Q: What does HSE06 + SOC give for the GaSb0.6875As0.3125–gallium antimonide heterointerface on a (001) GaP0.125Sb0.875 substrate?
A: The band offset CBM(GaSb) − CBM(GaAs0.3125Sb0.6875) is 0.332 eV, the band offset VBM(GaAs0.3125Sb0.6875) − VBM(GaSb) is -0.154 eV, the theoretical energy gap of GaSb0.6875As0.3125 is 0.484 eV and the theoretical energy gap of GaSb is 0.661 eV.

Task: estimate the r2SCAN+rVV10 with HSE06 band edges result for strontium titanate (110) (Pm-3m) contacted by SrSn (111) (Cmcm) (remark: this method failed a lab check: a barrier's change between two metals on one substrate).
Answer: Φ_Bn 0.09 eV and Φ_Bp 3.25 eV

Q: What does r2SCAN+rVV10 give for P4/mmm K2PdCl4(001) on Pnma CaSc2O4(001)?
A: The ideal work of separation is 0.69 J m-2, the shortest interfacial contact distance is 2.60 angstrom and the interface dipole is -2.73 eV.

Q: What does r²SCAN give for crystalline Au3Ta on amorphous HfO2 (remark: a learned potential made the glass; this method failed its lab check)?
A: The metal gate effective work function is 4.404 eV.

Q: What does r2SCAN+rVV10 give for F-43m YNiSb(110) on P42/mnm GeO2(110)?
A: The ideal work of separation is 1.80 J m-2, the shortest interfacial contact distance is 2.16 angstrom and the interface dipole is -2.02 eV.

Q: What does r2SCAN+rVV10 with HSE06 band edges give for beryllium oxide (11−20) covered by CuPd (110)?
A: The Φ_Bn is 5.35 eV.

Task: estimate the r²SCAN result for NbCr2 on a zinc oxide (0001) substrate.
Answer: specific interfacial energy -0.77 J m-2

Task: estimate the r2SCAN+rVV10 result for NiAl(110) on SrO-ended SrTiO3(001) (cubic perovskite structure) (remark: this method failed a lab check: a work of adhesion's change between two substrates).
Answer: ideal work of separation 1.00 J m-2, effective work of adhesion min(W_sep, 2γ_metal) 1.00 J m-2 and contact angle θ 120 deg